{"formula": "Y6Pd3In22Sn2 intermetallic", "sg": "P1", "case": "close pair", "xc": "r²SCAN", "density of states within about 0.4 eV of the Fermi level [states/eV per atom]": 0.369, "interaction energy of the pair (negative for attraction) [eV]": 0.122}
{"formula": "ordered Sn0.2Ge0.8", "sg": "C2/m", "xc": "HSE", "remark": "doubtful", "density of states within about 0.4 eV of the Fermi level [states/eV per atom]": 0.085}
{"formula": "La5P4S", "sg": "I4/mmm", "xc": "r2SCAN-L", "remark": "doubtful: it includes the strain energy of another functional's geometry", "formation energy [eV/atom]": -1.9}
{"formula": "VZn2Ga", "sg": "P4/mmm", "xc": "r2SCAN+SOC", "volume [Å³/atom]": 14}
{"formula": "ordered Cd0.8Mg0.2Se0.1S0.1Te0.8", "sg": "P1", "xc": "optPBE-vdW", "remark": "doubtful: it includes the strain energy of another functional's geometry", "energy of mixing from Cd4MgSTe4 and Cd4MgSeTe4 in the Cm structure [meV/atom]": 0.207}
{"formula": "InSn3 intermetallic", "sg": "I4/mmm", "case": "(100) slab, 9.3 Å film", "xc": "GGA-PBEsol", "work function [eV]": 4.0}
{"formula": "titanium tantalum niobium carbide TiTa4NbC6", "sg": "Pmm2", "xc": "vdW-DF-cx", "density of states within about 0.4 eV of the Fermi level [states/eV per atom]": 0.324}
{"formula": "SnPb3Se2Te2 (010)", "sg": "Cm", "case": "4.4 Å film", "xc": "HSE", "electron affinity [eV]": 3.3}